First-principles data

Crystal, Symmetry, Functional, Unscreened plasma frequency [eV], "v_F,rms [×10⁵ m/s]", λ × ρ_0 [×10⁻¹⁶ Ω m²], min. plasma freq. [eV], Highest plasma frequency ω_p in any direction [eV], Product of bulk resistivity and mean free path (ρ_0λ) along the optimal axis [×10⁻¹⁶ Ω m²]
CaIr, P63/mmc, r²SCAN, 5.83, 10.9, 16.4, 1.90, 9.74, 6.14
Ca4ZrNb3N8, R-3m, r²SCAN, 4.24, 5.29, 15.2, 3.39, 4.61, 13.0
MoNi5Zn4, P4/mmm, r²SCAN, 4.81, 4.92, 11.5, 4.74, 4.95, 10.9
MnPt3Ga, C2/c, r²SCAN, 3.71, 4.78, 18.1, 3.40, 4.16, 14.6
Y2Ir3PdGa4, P-4m2, r²SCAN, 4.21, 5.16, 14.9, 3.27, 4.62, 12.1
Nb3Mo5, Imm2, r²SCAN, 6.94, 7.94, 8.54, 5.98, 7.39, 7.46
In6AsO12, R-3, r²SCAN, 0.51, 0.51, 108, 0.49, 0.52, 105
Fe3Rh, P4/mmm, r²SCAN, 5.41, 6.83, 13.6, 5.32, 5.57, 12.2